Computed values

HCOOH adsorbed on Ru(10-15) precovered with 8.9 O per nm², 1.35 nm² cell / rev-vdW-DF2 (remark: this method missed its lab check on clean surfaces; an adsorbed state may be short-lived; the search may have missed a lower arrangement of the layer) / ΔE_ads relative to the clean surface (positive = weaker adsorption): 0.34 eV
MoOCl3 adsorbed on Mo(110) with an Cl precoverage of 8.0 nm⁻², periodic surface cell of 1.12 square nanometres / rev-vdW-DF2 (remark: this method missed its lab check on clean surfaces; the layer rearranges into a higher form than its reference, and a lower one may exist; an adsorbed state may be short-lived; it may split as it lands) / ΔE_ads relative to the clean surface (positive = weaker adsorption): 4.35 eV